Simulation summary

| Formula | Case | Theory | Remark | Argon partial charge from Bader analysis [e] | Greatest distance moved by any atom of the glass [Å] | Deformation energy of the glass [eV] |
|---|---|---|---|---|---|---|
| amorphous H12Si108 (a-Si:H, 10 at.% H) | one Ar atom, saddle point at one simulation cell's bottleneck, 11-membered Si ring, centred 1.8 Å from the closest atom of the pristine glass, closest contact Ar···H 2.40 Å | r²SCAN+rVV10 | a learned potential made the glass; bonds of the glass change | -0.10 | 2.06 | 2.41 |